Calculated properties

compound  system  theory  remark  shortest O–Mo bond length [Å]  longest O-Mo bond distance [Å]  d(O–Mo_ads) [Å]
Mo(110), with half a layer of O in threefold hollows (2×1)  surface O atom (bonded to 3 Mo, and to Mo of the adsorbate; 0.1 Å above the adsorbate-free surface's top heavy atom) beside reacted Mo(CO)6 (split into C5MoO5 (on Mo and O) and CO (on Mo)), coverage 0.89 per nm²  r²SCAN+rVV10  other products may be lower  2.02  2.09  2.14